Simulation summary

Compound  Space group  Theory  Averaged La self-IFC [N/m]  Averaged Sn self-IFC [N/m]
LaSn₂ intermetallic  #65  r2SCAN  100  65